Simulation summary

At the r2SCAN+rVV10//rev-vdW-DF2 level, HCO(ads) on Rh(111) precovered with cyclopentadienyl (Cp) groups at 1.9 per nm² (1.57 nm² cell) (remark: the same calculation in rev-vdW-DF2 missed its lab check on clean surfaces; the slab's lower magnetic state isn't used) shows a formation energy (against CH4(g), H2O(g) and H2(g)) of 1.23 eV. According to r2SCAN+rVV10, a C atom (bonded to 3 H and Al; one of 2 alike) of intact adsorbed AlMe2Cl on clean monoclinic HfO2(001) surface (coverage 0.95 per nm²) (remark: the surface is metastable, as it has a lower form; a bond of the surface opens) has a shortest bond length C-H of 1.09 Å, a longest bond length C-H of 1.10 Å, a bond length C-Al of 1.94 Å and a height above the adsorbate-free surface's top heavy atom of 3.0 Å. According to DFT (r2SCAN), Ge_3≡Ge• plus NH2 near the Ge(001) interface with Al2O3 (0.5 Å into the Ge from interface 2, the lower (001) face of Ge against Al2O3) (remark: one site in one model; the site was built around H, so may be tight; a lower structure may be missing; its depth differs with its charge; not checked against measurements) has a binding energy (positive if bound) relative to a free NH2 radical (charge 0 before and after) of 2.79 eV, a binding energy (positive if bound) relative to a free NH2 radical (Fermi level at the VBM of Ge) of 2.66 eV, a binding energy (positive if bound) relative to a free NH2 radical (Fermi level at mid-gap of Ge) of 2.53 eV and a binding energy (positive if bound) relative to a free NH2 radical (Fermi level at the CBM of Ge) of 2.40 eV. At the BEEF-vdW on rev-vdW-DF2 geometries level, an ordered monolayer of the phosphonic acid C6H6F9O3P (R-PO(OH)2 → RPO3H* + H*, R = 1H,1H,2H,2H-perfluorohexyl, H* on a surface anion) on bare wurtzite ZnO(10-10) (2.98 molecules per nm², 1 per cell) (remark: this kind of calculation missed its lab check; such changes were mostly too negative) shows a change in work function on coating (the step in the vacuum level, with no band bending) of 1.01 eV. At the r2SCAN ΔSCF level, a Zn atom (neighbours O at 1.81, 1.88 and 1.98 Å; nearest metal In at 2.94 Å; 2.48 Å from the defect) at an O vacancy (charge +2; the missing O was bonded to 2 In and 1 Zn; nearest metals In at 2.4 Å, Zn at 2.5 Å, In at 2.6 Å, In at 3.3 Å and In at 3.6 Å) in amorphous In-Ga-Zn-O (In:Ga:Zn = 10:1:1) (remark: not checked against measurements; a learned potential made the glass; the structure isn't a minimum in HSE06; includes a lasting rearrangement of the glass; without the cell's charged background, about 0.2 eV higher per unit of positive charge) shows a core-level Zn 2p binding-energy shift (relative to its element's mean in the defect-free film) of 0.59 eV. At the ωB97M-V/SMD//B3LYP-D4 level, the first transition state in the aqueous cleavage of the Si-H bond of SiH2(GeH3)-H (a cluster model of SiGe) by NH2O⁻ (3 further explicit waters, etchant at 1 mol/L, associative path; at this point: Si-O forms) (remark: the vibrations don't confirm a saddle) shows a Si-H Wiberg bond order (bond to the leaving group) of 0.96, an intrinsic atomic orbital charge on the central Si of 0.46 e, an intrinsic atomic orbital charge on the leaving H of -0.14 e and a Si-O Wiberg bond order (forming bond) of 0.09. According to HSE06 on r2SCAN geometries, selenium-doped AlAs (F-43m) with a dopant concentration of 6.8×10²⁰ atoms/cm³ (3.12% of the arsenic replaced) (periodic array of neutral dopants, at the undoped r2SCAN lattice, no spin-orbit coupling) (remark: this method missed its lab check) has a calculated change in the band gap on doping (between the host-like band edges) of -0.005 eV. According to r2SCAN+rVV10, the reaction Ge-Se + H2 → Ge-H + H-Se of one molecule with one Ge-Se bond in amorphous phase of GeSe (at one 2.38 Å bond picked as typical, with the attacked Ge bonded to 2 Se and 2 Ge, and the leaving Se to 2 Ge at an angle of 105° to the bond, at the transition state) (remark: a learned potential made the glass; other bonds change too) has a Bader charge of the attacked Ge of 0.47 e, a Bader charge of the leaving Se of -0.20 e, a Bader charge of the molecule's attacking H of -0.38 e and a Bader charge of the transferred H of -0.01 e. At the r2SCAN+rVV10 level, a gain peak (mostly the Ge-H stretch of GeH bonded to Ge and two Si) in the infrared difference spectrum (after less before, reacting groups only, field normal to the surface, 20 cm-1 line width) of the step O-H* + SiMe3(NMe2) → O-SiMe3* + HNMe2 on Si0.5Ge0.5(100) with every dimer's Si capped by OH and its Ge by H, the OH groups on alternate sides of the row (1.2 nm² cell) (remark: not checked against measurements; one random arrangement of the alloy; the product may have lower forms) shows an infrared intensity gained (per cell, as that of one line of the same height) of 39 km/mol. At the r2SCAN+rVV10 level, zinc cluster containing 6 atoms on alpha-cristobalite SiO2(101), single silanol density 4.9 per nm² (lowest form found, unreacted with the surface) (remark: this method missed its lab check) shows a binding energy per atom against isolated adatoms (positive if bound) of 0.34 eV, an energy per atom relative to the bulk metal of 1.19 eV, a binding energy per atom against free atoms (positive if bound) of 0.50 eV, an energy to split into adsorbed clusters of 4 and 2 atoms of 0.52 eV and an energy to split into adsorbed clusters of 3 and 3 atoms of 1.06 eV. According to r2SCAN on HSE06 geometries, Zn on Si's site in 3C-SiC in F-43m (3C polytype, charge +1, spin 3/2, about Td symmetry, nucleus: Zn with 4 C at 2.07 Å, part of the defect, 2.07 Å from the atom with the most spin) has a quadrupole coupling eQVzz/h of ⁶⁷Zn of 0.00 MHz and a net spin on the atom (in its Voronoi cell) of 0.217 electrons. At the transition-state theory on RPBE with PBEsol's prefactor level, one adsorbed Nb atom on an W(211) substrate (remark: the same calculation in r2SCAN+rVV10 missed its lab check on barriers) shows a rate per path of hopping in the easiest direction (25 °C) of 46 s⁻¹, a rate per path of hopping in the easiest direction (100 °C) of 6800 s⁻¹, a rate per path of hopping in the easiest direction (250 °C) of 2e+06 s⁻¹ and a rate per path of hopping in the easiest direction (400 °C) of 4.6e+07 s⁻¹.